{"compound": "silylated SiO₂ (α-cristobalite, (101) face) with 2.4 –OSi(CH₃)₃ and 2.4 residual OH per nm²", "system": "O atom (in a molecule with no bond to the surface; bonded to H and C; donating an H bond to O) of intact adsorbed 2,2,6,6-tetramethyl-3,5-heptanedione (enol), coverage 0.61 × 10¹⁴ cm⁻²", "method": "r2SCAN on r2SCAN+rVV10 geometries", "remark": "one of several forms of this termination", "ground-state Bader charge of O [e]": -1.21, "Bader charge on O in the core-hole state, including the charge of the hole [e]": -0.73, "adsorbate's uptake of Bader electrons in response to core ionisation (overstates the charge transfer)": 0.06}
{"compound": "ferroelectric orthorhombic hafnia", "system": "H–Ta complex (Hᵢ–Ta_Hf), charge -3, spin 1/2, about C1 symmetry, nucleus: O with 3 Hf at 2.04 to 2.61 Å and 1 Ta at 2.11 Å, 2.11 Å from the atom with the most spin", "method": "HSE06 hybrid DFT", "remark": "the electron may be partly the host's own", "¹⁷O isotropic hyperfine coupling constant [MHz]": -0.33, "¹⁷O dipolar hyperfine coupling T (A∥ = a_iso + 2T) [MHz]": -4.74, "Voronoi atomic spin population ρ [electrons]": 0.040, "local p-channel spin population (PAW-sphere projection) [electrons]": 0.013}
{"compound": "amorphous multicomponent oxide with In, Ga and Zn cations in a mole ratio of 1:4:1", "system": "Zn atom (bonded to 4 O; 3.25 Å from the defect) at an O vacancy holding one H (charge +1; as H on metal; the missing O was bonded to 1 In, 1 Ga and 1 Zn; nearest metals Ga at 1.9 Å, In at 2.1 Å, Zn at 2.2 Å, Ga at 3.5 Å and Zn at 3.6 Å)", "method": "r2SCAN meta-GGA", "remark": "not checked against measurements; a learned potential made the glass; without the cell's charged background, about 0.2 eV higher per unit of positive charge; with the core hole its sign may differ", "initial-state zinc 1s core-electron binding energy minus its mean value in the film without defects [eV]": 0.14, "ΔEB(Zn 1s, initial state) with respect to the same site in the defect-free cell [eV]": 0.02}
{"compound": "ZnF₂(110) slab with one more ZnF₂ unit", "system": "reaction Zn* + TMEDA(g) → Zn(TMEDA)* (TMEDA = tetramethylethylenediamine) at the added Zn atom (originally bonded to 5 F), 1.65 nm² slab cell", "method": "rev-vdW-DF2//r2SCAN+rVV10", "remark": "not checked against measurements", "ΔE_uptake of the ligand [eV]": -2.51}
{"compound": "amorphous multicomponent oxide with In, Ga and Zn cations in a mole ratio of 1:2:1", "system": "O atom (neighbours Ga at 1.86 Å (which has 4 O), Ga at 1.87 Å (5 O), Zn at 2.13 Å (4 O), In at 2.57 Å (7 O); 2.49 Å from the defect) at interstitial H (charge -1; as H on metal; nearest metals Zn at 1.7 Å, Ga at 1.9 Å, Zn at 2.4 Å, Ga at 2.5 Å and In at 3.4 Å)", "method": "HSE06 on r2SCAN geometries", "remark": "such values missed their lab check; a learned potential made the glass; usually not the lowest form at this charge", "¹⁷O QCC (C_Q) [MHz]": 2.96, "asymmetry ηQ of the quadrupole coupling tensor": 0.76}
{"compound": "unsupported 8-cation-layer (101) slab cleaved from ferroelectric o-Hf₀.₅Zr₀.₅O₂ (Pca21)", "system": "c as the polar axis, Hf layers alternating with Zr layers, each surface carrying 1 adsorbed HF per 37 Å²", "method": "HSE06 on r2SCAN+rVV10 geometries", "remark": "not checked against measurements; the bare film is only metastable; it may have no barrier to the lower form; sensitive to the arrangement of H; only metastable", "Δ(E_vac − E_VBM) relative to the bare film (bulk VBM, mean of the two faces) [eV]": 1.22}
{"compound": "α-aluminum oxide", "space_group": "R3̄c", "system": "Y–Mg complex (Y_Al–Mg_Al), charge +1, spin 1, about C1 symmetry, nucleus: Al with 6 O at 1.80 to 2.13 Å, 2.13 Å from the atom with the most spin", "method": "r2SCAN on HSE06 geometries", "remark": "the isotropic part lacks core polarization", "isotropic ²⁷Al HFCC [MHz]": -11.1, "²⁷Al anisotropic hyperfine constant b (A∥ = a + 2b) [MHz]": -0.21}
{"compound": "bare tetragonal SrTiO3(001), SrO-ended", "system": "ordered monolayer of the amine C12H27N (R-NH2 → RNH2*, R = dodecyl)", "method": "r2SCAN+rVV10 on rev-vdW-DF2 geometries", "remark": "not checked against measurements; a small difference, which magnifies errors", "reaction energy per additional molecule as coverage goes from 3.30 to 4.95 nm⁻² (negative if favourable) [eV]": -1.8}
{"compound": "β-Si₃N₄(0001) with surface group densities of 6.0 nm⁻² for OH and 6.0 nm⁻² for NH", "system": "etch step (*N)2(*NH)Si(OH) + HF(g) + HF(g) → (*N)(*NH)SiF(OH) + *NH + HF(g) (HF breaking the Si-N back bond (to *N), with a second HF as the proton's relay), A_cell = 1.50 nm²", "method": "HSE06-D3(BJ)//r2SCAN+rVV10", "remark": "not checked against measurements; a better way to the gas may need less; the surface is metastable, as it has a lower form", "E_des of the gaseous product [eV]": 0.53}
{"compound": "amorphous In-Ga-Zn oxide (In:Ga:Zn = 2:1:2)", "system": "O atom (bonded to 1 In and 2 Ga; 3.01 Å from the defect) at interstitial H (charge -1; as a hydroxyl; nearest metals Zn at 2.3 Å, Zn at 2.4 Å, In at 2.4 Å, Zn at 2.5 Å and Ga at 3.3 Å)", "method": "HSE06 on r2SCAN geometries", "remark": "such values missed their lab check; a learned potential made the glass; it may ionize in a larger cell; metals trap two of the electrons, and in HSE06 such forms are almost never as stable as charge +1", "¹⁷O QCC (C_Q) [MHz]": 5.60}
{"compound": "AlHCp adsorbed on Al-terminated NiAl(100)", "method": "rev-vdW-DF2", "remark": "an adsorbate's ring lies on the surface, and has nearly left its metal", "Bader charge on the adsorbate (net) [e]": -3.06, "adsorption-induced work function change at a coverage of one adsorbate per 1.0 nm² [eV]": -0.07, "upper end of the adsorbate's harmonic vibrational spectrum [cm-1]": 2950}
{"compound": "zirconium mononitride", "space_group": "Fm3̄m", "system": "In solute, element-rich limits at μi = μi(pure element) or where a vacancy formation energy reaches zero, other compounds neglected", "method": "RPBE on r2SCAN geometries", "remark": "not checked against measurements", "Zr-rich equilibrium activation enthalpy of interstitial diffusion, with its most stable site as the zero of energy [eV]": 9.76, "N-rich equilibrium activation enthalpy of interstitial diffusion, with its most stable site as the zero of energy [eV]": 11.73}
{"compound": "HfSi2", "space_group": "Cmcm", "system": "free-standing 1.3 nm diameter [001] nanowire, 30 atoms per repeat, as Hf10Si20", "method": "r2SCAN meta-GGA", "mean relative bond-length change Δd/d0 on relaxing the ideal bulk-truncated structure [%]": -0.9, "greatest width of the nanowire between atomic centres [Å]": 12.4}
{"compound": "CH3C(O)CHC(CH2)O adsorbed on Si-terminated IrSi(011) (axes b < a < c) precovered with 15.3 Si per nm²", "system": "1.57 nm² cell", "method": "rev-vdW-DF2", "remark": "this method missed its lab check on clean surfaces; the surface itself rearranges; an adsorbed state may be short-lived; the layer is metastable", "E_form (ref. CH₄(g), H₂O(g), H₂(g)) [eV]": 3.50, "change in adsorption energy relative to the clean surface (positive = weaker binding) [eV]": -0.01}
{"compound": "CH₃CH₂O on Rh(111) with 1.9 preadsorbed MeCp ligands per nm²", "system": "slab cell with a surface area of 1.57 nm²", "method": "rev-vdW-DF2", "Bader charge on the adsorbate (net) [e]": -0.46, "change in surface work function after adsorption [eV]": -0.13, "upper end of the adsorbate's harmonic vibrational spectrum [cm-1]": 3004}
{"compound": "ordered Mg₀.₇₅Cd₀.₂₅Te", "space_group": "P4̄3m", "system": "Ir incorporated on the Mg sublattice (Ir_Mg), atomically ordered alloy", "method": "DD-RSH-CAM", "most positive stable charge state [e]": 2, "lowest value of q among the stable charge states [e]": -1}
{"compound": "hydroxylated bixbyite Y2O3(111), with 3.1 bridging OH per nm²", "system": "O atom (in C2H3O2; bonded to C, and to Y of the surface) of reacted acetic acid (split into C2H3O2 (on Y) and H (on O)), coverage 0.52 per nm²", "method": "r2SCAN ΔSCF on r2SCAN+rVV10 geometries", "remark": "its lab check passed, but had no case like this; other products may be lower", "O 1s core-level binding energy (CLBE, from the surface's pre-adsorption vacuum level, aligned to one measured peak) [eV]": 536.05, "O 1s binding energy shift relative to the substrate peak [eV]": 3.16, "O 1s CLS in the initial-state approximation, relative to the substrate peak [eV]": 1.85, "final-state contribution to the O 1s core-level shift relative to the substrate peak [eV]": 1.31}
{"compound": "O vacancy with added H near the amorphous HfO₂/amorphous InGaZnO₄ interface", "system": "depth in a-InGaZnO₄ = 6.3 Å, relative to interface 1", "method": "HISS", "remark": "one site in one model; a nearby site is lower; a lower state of another sort isn't counted; a lower structure may be missing; the passivant doesn't stay bonded at the defect; includes a wider rearrangement of the stack; its depth differs with its charge; not checked against measurements", "passivation energy with respect to molecular H₂ for EF at midgap of amorphous InGaZnO₄ (exothermic < 0) [eV]": -2.05}
{"compound": "layered hexagonal (held flat) AlN with B on 4.17% of the cation sites and Gd on 4.17% of the cation sites", "system": "stress-free, one quasi-random Al44B2Gd2N48 cell", "method": "r2SCAN+rVV10", "effective number of nearest neighbors of Al": 4.4, "average bond length of Al [Å]": 1.938, "effective number of nearest neighbors of B": 3.0, "average bond length of B [Å]": 1.592, "effective number of nearest neighbors of Gd": 4.8, "average bond length of Gd [Å]": 2.198}
{"compound": "otherwise bare GaAs(110)", "system": "reaction In(CH3)2* → InCH3* + CH3* (decomposition of an adsorbed fragment; the group's CH3 moves to a surface Ga atom that is three or more bonds from its site, and its In atom bonds to a surface As atom that is two bonds from its site) at two bonded surface atoms (Ga-CH3 and As-In(CH3)2), in-plane supercell area 1.35 nm²", "method": "r2SCAN+rVV10", "remark": "this method missed its lab check on barriers; the saddle covers only part of the step; the surface rearranged as it relaxed", "activation energy from the start of the reaction path [eV]": 0.21}
{"compound": "aqueous cleavage of the Si-N bond of SiCl(OH)2-NHSiH3 (a cluster model of nitride with leftover Cl) by F⁻", "system": "3 additional explicit H₂O, etchant at 1 mol L⁻¹, associative reaction path", "method": "DLPNO-CCSD(T)/CBS//B3LYP-D4 plus ωB97M-V/SMD solvation", "remark": "this method missed its lab check", "Gibbs free energy of the first intermediate (adduct) relative to the separated reactants at 25 °C [kJ mol⁻¹]": -15.7, "Gibbs free energy of the second transition state (H transfer) relative to the separated reactants at 25 °C [kJ mol⁻¹]": 64.5, "G(INT2, adduct) − G(separated reactants) at 25 °C [kJ mol⁻¹]": 56.7, "ΔG(separated reactants → Si-N cleavage TS3) at 25 °C [kJ mol⁻¹]": 69.3}
{"compound": "IGZO", "space_group": "P2/m", "system": "vacancy on the O sublattice (V_O), Ga and Zn ordered in rows, charge +1, spin 1/2, on the O site with 3 In and 1 Zn at a mean 2.12 Å, about Cs symmetry, nucleus: In with 5 O at 2.12 to 2.20 Å, with the most spin", "method": "DD-PBE0 on HSE06 geometries", "remark": "this charge is never the stable one; the isotropic part lacks core polarization", "¹¹⁵In isotropic hyperfine constant [MHz]": 1031, "axial component of the ¹¹⁵In hyperfine tensor, (A∥ − a_iso)/2 [MHz]": 30.9}
{"compound": "TiSi2", "space_group": "Cmcm", "system": "Hf on Ti's site, rich limits set by the pure elements or spontaneous vacancies, ignoring other compounds", "method": "optB86b-vdW on r2SCAN geometries", "remark": "not checked against measurements", "dissolution energy of Hf from bulk Hf (Ti-rich) [eV]": 0.20, "dissolution energy of Hf from bulk Hf (Si-rich) [eV]": -1.50}
{"compound": "gas-phase protolysis Mo(CH2CHCH2)Cp(CO)2 + H2O2 → Mo(OOH)Cp(CO)2 + CH3CHCH2", "method": "PW6B95-D3(BJ)//ωB97X-D3(BJ)", "remark": "the same calculation in ωB97M-V missed its lab check on transition metals' reaction enthalpies", "enthalpy change of the reaction at 298 K [kJ mol⁻¹]": 26.9}
{"compound": "wurtzite zinc(II) oxide", "space_group": "P6₃mc", "system": "F–Ag complex (F_O–Ag_Zn), charge +1, spin 1/2, about Cs symmetry, nucleus: F with 3 Zn at 2.08 to 2.11 Å, part of the defect, 2.58 Å from the atom with the most spin", "method": "DD-PBE0 on HSE06 geometries", "¹⁹F isotropic hfc constant [MHz]": -14.9, "anisotropic ¹⁹F hyperfine constant b (A∥ = a + 2b) [MHz]": 2.42, "Voronoi atomic spin population ρ [electrons]": -0.002}
{"compound": "CH₃CH* → CH₃C* + H*, Al/Cu-terminated θ-CuAl₂(101)", "method": "RPBE//rev-vdW-DF2", "remark": "not checked against measurements", "ΔE_rxn (species adsorbed separately) [eV]": 0.47}
{"compound": "SF₆ adsorbed at a hydroxylated β-Ga₂O₃(010) surface with 5.8 singly coordinated and 5.8 bridging OH per nm²", "system": "molecularly adsorbed at 0.73 per nm²", "method": "r2SCAN+rVV10", "Bader charge on the adsorbate (net, positive for electron loss) [e]": -0.03, "ΔE_vac on adsorption [eV]": -0.10}
{"compound": "rutile GeO₂ (P42/mnm) with Mo/(Mo+Ge) = 4.17% (1.5×10²¹ cm⁻³)", "system": "periodic array of neutral dopants, at the undoped r2SCAN lattice, site symmetry mmm", "method": "r2SCAN meta-GGA", "remark": "not checked against measurements", "interatomic distance from Mo averaged over its first nearest neighbors (1NN) [Å]": 1.983, "minimum nearest-neighbour distance of Mo [Å]": 1.968, "maximum Mo–ligand bond length [Å]": 1.991, "distance of Mo from the ideal lattice position [Å]": 0.00, "mag. moment/dopant [Bohr magnetons]": 2, "⟨dNN⟩ of the replaced atom in the pure host [Å]": 1.888}
{"compound": "single silver adatom on iridium (111) subjected to 3% in-plane biaxial compression", "method": "r2SCAN+rVV10", "remark": "not checked against measurements", "adatom migration barrier for hopping in the most favourable direction [eV]": 0.095}
{"compound": "amorphous InGaO_x (In/Ga = 1/5)", "system": "Ga atom (neighbours O at 1.81, 1.82, 1.89 and 1.95 Å; nearest metal In at 3.16 Å; 2.56 Å from the defect) at interstitial H (charge +1; as a hydroxyl; nearest metals Ga at 2.4 Å, Ga at 2.5 Å, Ga at 2.6 Å, In at 2.8 Å and Ga at 2.8 Å)", "method": "HSE06 on r2SCAN geometries", "remark": "such values missed their lab check; a learned potential made the glass", "⁷¹Ga quadrupolar coupling constant C_Q [MHz]": -27.8, "asymmetry ηQ of the quadrupole coupling tensor": 0.75}
{"compound": "amorphous Al2O3 on amorphous SiO2", "system": "Si atom (bonded to 4 O at 1.59 to 1.64 Å; bonded to the added O; 1.8 Å into the amorphous SiO2 from the interface) at interstitial O (charge 0; 0.4 Å into the amorphous SiO2 from the interface) in a stack", "method": "HSE06 ΔSCF", "remark": "atoms' shifts narrowly missed their lab check; one small model of the interface; includes a wider rearrangement of the stack; atoms move off their sites; a lower structure may be missing; the frozen core made Si's shifts 12% too large in test molecules", "Si 2p core-level shift (CLS) referenced to the same atom in the defect-free cell [eV]": 0.33}
{"compound": "amorphous multicomponent oxide with In, Ga and Zn cations in a mole ratio of 1:1:4", "system": "O atom (bonded to 2 Ga and 1 Zn; 3.00 Å from the defect) at interstitial H (charge -1; as a hydroxyl; nearest metals Zn at 2.3 Å, Zn at 2.5 Å, Zn at 2.5 Å, Zn at 2.6 Å and Zn at 2.9 Å)", "method": "HSE06 on r2SCAN geometries", "remark": "such values missed their lab check; a learned potential made the glass; metals trap two of the electrons, and in HSE06 such forms are almost never as stable as charge +1; includes a lasting rearrangement of the glass", "¹⁷O QCC (C_Q) [MHz]": 5.06}